At the ωB97M-V/SMD//B3LYP-D4 level, the wet chemical oxidation of the Si-Ge bond in SiGe (cluster model SiH2F-GeH3) by HO2⁻ in water (3 further explicit waters, etchant at 1 mol/L, multistep oxidation) (remark: this method missed its lab check; no saddle was found, so a constrained structure stands in for it; in ωB97M-V/SMD it lies below a neighboring minimum, so is no barrier from that side) shows a Gibbs energy of the first transition state relative to the separated reactants (Si-O forms, 25 °C) of 14.9 kJ/mol.

At the ωB97M-V/SMD//B3LYP-D4 level, aqueous-phase scission of the gallium–nitrogen bond in Ga(OH)2(H2O)-NHGa(OH)2(H2O) (a molecular model for GaN) by H2SO4 (3 further explicit waters, etchant at 1 mol/L, its parts already together, a path on which the metal first binds the new group) (remark: this method missed its lab check; the vibrations don't confirm a saddle; includes the metal's uptake of water; the metal may hold too few waters; forms with a further bridge, which can be much lower, were left out) shows a Gibbs energy of the first transition state relative to the separated reactants (Ga-O forms and H transfer, 25 °C) of -32.4 kJ/mol.